Simulation summary

W2Ti2S5Se3 (P3m1); r²SCAN+rVV10; density: 6.043 g cm⁻³; ⟨d_NN⟩: 2.458 angstrom; lattice parameter along the a axis: 3.360 angstrom; cell length c: 24.19 angstrom; ⟨d⟩ from the Ti site to its 6 NNs: 2.437 angstrom
AgNaIn2Se4 (I-42m); DFT-r2SCAN; ΔE_f: -0.75 eV per atom
CdCr2VO6 (R3), +1% uniaxial strain along [11-20]; DFT-HSE06; max. atomic spin moment m_s: 2.616 Bohr magnetons
Sc3Hf2TaIr6 (Cmmm); MACE-MPA-0 (machine-learned potential); G_VRH: 56.53 GPa; VRH Young's modulus: 153.0 GPa; Poisson's ratio (Voigt–Reuss–Hill average): 0.353; speed of sound (longitudinal, polycrystalline): 4.092 km s⁻¹; S-wave velocity of the polycrystalline material: 1.948 km s⁻¹; Debye temperature derived from elastic moduli: 253.9 K